1. polar orthorhombic (Pca21) Hf0.25Zr0.75O2 with Ge on 3.12% of the cation sites, stress-free, one quasi-random Zr24Hf7GeO64 cell, lowest unconstrained path found for polarization reversal in 32 formula units: LDA (remark: not checked against measurements) switching barrier 23.9 meV per formula unit